When In substituting for Cd in cubic RbCdF3 (Pm-3m) (1 in 7) is calculated with SCAN (remark: doubtful: it includes the strain energy of another functional's geometry), the energy of substitution is 0.51 eV.
We ran r²SCAN on substitutional vanadium on the chromium site in TaWCr2 (Fm-3m) (1/16 substitution) and found that its energy of substitution is -0.26 eV.
When the O(N) defect (site 1 of 4) in Sn3Ge2SiN8 (R3m) (1/32 substitution) is calculated with PBEsol, the energy of substitution is -2.09 eV.
When Co substituting for Cu in PdCu2In (P4/mmm) (1 in 16) is calculated with SevenNet-0 (machine-learned potential), the energy of substitution is 0.68 eV.